Calculated properties

At the ωB97M-V/SMD//B3LYP-D4 with no outer waters level, [Zr(H3SiO4)(OH)4(H2O)]− in water (distorted octahedral, singlet, ligand bound by 1 O, protonated at O ×3; ligand, in any protonation state: silicate) shows a WBI between Zr and the ligand's donor O of 0.60, a lowest Zr–OH WBI of 0.58, a WBI_max(Zr–OH) of 0.80 and a Zr–O(H2O) WBI of 0.21.